Computed values

## PbHgSe$_2$ [R3m, no. 160]
DFT-LDA results
atomic volume: 30.2 Å³ per atom